Calculated properties

LaTe in P63/mmc by SCAN (remark: doubtful) -> mean Fermi velocity 3.313 10⁵ m/s
osbornite (titanium mononitride), (001) in-plane biaxial strain of -3% by revPBE -> density of states within about 0.2 eV of the Fermi level 0.398 states/eV per atom, mean Fermi velocity 7.325 10⁵ m/s
InTe (indium monotelluride), freestanding sheet, in the unit cell of InSe by PBE+D4 (remark: without LO-TO splitting) -> top optical phonon 223 cm⁻¹
Au-In-Sn compound Au9InSn2 in P2 by DFT (r2SCAN) -> volume 18.9 Å³ per atom
In5P4As in I-4 by r2SCAN+rVV10 (remark: doubtful: it includes the strain energy of another functional's geometry) -> energy of formation -0.34 eV per atom
NiPO3, freestanding sheet, in the unit cell of TiPO3 by hybrid DFT (HSE06) -> ionization potential 8.45 eV
lithium silver gold fluoride Li3AgAuF5 in Imm2 by r2SCAN+SOC (remark: doubtful: it includes the strain energy of another functional's geometry) -> energy of formation -2.17 eV per atom
HfZr5N6 in C2/m by PET-OMAD-S (machine-learned potential) -> bulk modulus 245 GPa